Simulation summary

* bare Si(100), with buckled dimers (p(2×2)), reaction N2H4 → NHNH2* + H* (dissociative adsorption), 1.18 nm² cell: transition-state theory on RPBE//r²SCAN+rVV10 (remark: r2SCAN+rVV10 missed its lab check on barriers) log10 k for the surface reaction of the adsorbed reactant (k in s⁻¹, 100 °C) 3.7, log10 k for the surface reaction of the adsorbed reactant (k in s⁻¹, 200 °C) 5.6, log10 k for the surface reaction of the adsorbed reactant (k in s⁻¹, 300 °C) 6.8, log10 k for the surface reaction of the adsorbed reactant (k in s⁻¹, 400 °C) 7.7
* amorphous SiO₂ with a surface OH concentration of 4.1 per nm², reaction OH* + CF3COOH → O2CCF3* + H2O (surface group's replacement), A = 1.45 nm² per surface cell: transition-state theory on r²SCAN+rVV10 (remark: not checked against measurements; one patch of a glass that a learned potential made) log10 k (s⁻¹) for barrier crossing from the adsorbed state, 400 °C 3.3
* H-covered Si(110) surface, apart from the reacting sites, reaction Si2H6(g) → SiH3* + SiH3* (dissociative adsorption; SiH3 goes to the Ge atom and SiH3 to the Si atom) at two bonded surface atoms (bare Si and bare Ge), A = 1.25 nm² per surface cell: transition-state theory on r²SCAN+rVV10 (remark: this method missed its lab check on barriers) log10 k (s⁻¹) for barrier crossing from the adsorbed state, 800 °C 9.7, log10 k (s⁻¹) for barrier crossing from the adsorbed state, 1000 °C 10.0